{"formula": "MnFe15", "sg": "#221", "xc": "DFT-r2SCAN", "electronic DOS at the Fermi energy [per eV per atom]": 0.52}